Calculated properties

## Ti$_2$Sn$_3$ (#64), r2SCAN structure, axes a < c < b
r2SCAN + Boltzmann transport with a constant mean free path results
remark: not checked against measurements
transverse ordinary magnetoresistance Δρ/ρ$_0$ (three-axis mean, B × mean free path = 100 T·nm): 3.3 %
transverse ordinary magnetoresistance Δρ/ρ$_0$ (three-axis mean, B × mean free path = 1000 T·nm): 83 %
orbital Δρ/ρ (B ∥ I, three-axis average, Bℓ = 100 T nm): 1.8 %
orbital Δρ/ρ (B ∥ I, three-axis average, Bℓ = 1000 T nm): 32 %